Compound, System, Theory, "Shortest N–Cu distance between the molecule and the surface (N in the molecule, Cu in the surface) [Å]", net molecular charge in the adsorbed state (Bader partitioning) [e]
clean (111) surface of copper, "pyridine adsorbed, 0.88 nm² cell", r²SCAN+rVV10, 2.07, 0.04